When Cu2HgSiTe3S(1 1 -1) (space group Cm) (half a layer of Hg termination above S, from the bulk band edges) is calculated with r2SCAN+rVV10, the ionization potential is 4.68 eV.